First-principles data

amorphous HfO2 on amorphous In2O3, Al on In's site with added H (charge +3; 4.1 Å into the amorphous In2O3 from the interface; nearest its centre are O at 1.1 Å, Al at 1.6 Å and H at 1.6 Å) in a stack | PBEsol on HSE06 geometries (remark: atoms' shifts narrowly missed their lab check; one small model of the interface; includes a wider rearrangement of the stack) | defect-induced In 3d BE shift in the initial-state approximation (one atom, 3.9 Å from the defect center): 0.20 eV | defect-induced O 1s BE shift in the initial-state approximation (one atom, 4.1 Å from the defect center): 0.41 eV | defect-induced In 3d BE shift in the initial-state approximation (one atom, 4.1 Å from the defect center): 0.52 eV | defect-induced O 1s BE shift in the initial-state approximation (one atom, 4.3 Å from the defect center): -0.12 eV | defect-induced O 1s BE shift in the initial-state approximation (one atom, 4.5 Å from the defect center): 2.73 eV